1. C2H6 adsorbed on the Si-terminated Mo5Si3(110) surface: rev-vdW-DF2 d_C–H of the adsorbed species 1.10 Å, d(C–C) in the adsorbate 1.52 Å